[MS2] Rb2CaMgF6 (Fm-3m): effective mass of electrons = 0.49 mₑ
[vdW-DF-cx] ordered Sc0.25In0.25Al0.5N (R3m): effective mass of electrons = 0.57 mₑ
[DFT-PBEsol] LiAuS (Cmcm): effective mass of electrons = 0.39 mₑ
[LAK] Pb3Sn3S2Se4 (P-3m1) (remark: doubtful: the gap is so narrow that the bands may be inverted): effective mass of electrons = 0.14 mₑ
[DFT (LDA)] MgGeN2 (I-42d): effective mass of electrons = 0.25 mₑ
[mBJ] Mg2SnGeAs4 (I-4): effective mass of electrons = 0.14 mₑ
[DFT-PBEsol] Li2ZnGeTe4 (I-42m): effective mass of electrons = 0.21 mₑ
[DFT-PBEsol] CsMgAuS2 (Cmme): effective mass of electrons = 0.40 mₑ
[DFT (r2SCAN)] Sc2SbAsO6 (R3m): effective mass of electrons = 0.79 mₑ
[hybrid DFT (HSE06)] Ba4N2HI (R-3m): effective mass of electrons = 0.74 mₑ
[DFT-PBEsol] Al8P7As (R3m): effective mass of electrons = 0.32 mₑ
[r2SCAN+SOC] FrAu3S2 (P-3m1): effective mass of electrons = 0.36 mₑ
[DFT-PBEsol] Ag2HfI6 (R-3) (remark: doubtful): effective mass of electrons = 0.78 mₑ
[hybrid DFT (HSE06)] ordered Mg0.5Cd0.25Zn0.25Te (I-42m): effective mass of electrons = 0.15 mₑ
[vdW-DF3-opt2] MgMoO4 (I4_1/a): effective mass of electrons = 1.39 mₑ
[DFT (LDA)] ordered Cs0.5Na2.5H2F (Cmmm): effective mass of electrons = 2.34 mₑ
[DFT (r2SCAN)] Ga2AlNAs2 (I-4m2): effective mass of electrons = 0.07 mₑ
[N12] Sr2ScNbO6 (Fm-3m): effective mass of electrons = 0.61 mₑ
[DFT (r2SCAN)] CaGe2Te3 (Immm) (remark: doubtful): effective mass of electrons = 0.12 mₑ
[DFT (LDA)] LiLaYC3O9F (P3m1): effective mass of electrons = 1.22 mₑ
[r2SCAN+D3(BJ)] CsMgRhCl6 (P312) (remark: doubtful): effective mass of electrons = 4.94 mₑ
[DFT (r2SCAN)] Rb2PdCl2FBr (Amm2): effective mass of electrons = 1.20 mₑ
[AM05] Pb2ZnSSe2 (Imm2): effective mass of electrons = 0.20 mₑ
[WC] In3Al3PAs5 (P3m1): effective mass of electrons = 0.06 mₑ